First-principles data

Within PW91, a sheet of CdF2 (+1% biaxial strain in its plane) is found to have an ionization energy of 8.8 eV.
A two-dimensional structure of SnBiSbSe4 was studied in PW91 (remark: doubtful), where its ionization energy equals 5.6 eV.
A two-dimensional structure of CdSn3O4 was studied in DFT (PBEsol) (remark: doubtful), where its ionization energy equals 4.5 eV.
A two-dimensional structure of ordered W0.5Mo0.5Se2 was studied in HSE06@PBE, where its ionization energy equals 5.3 eV.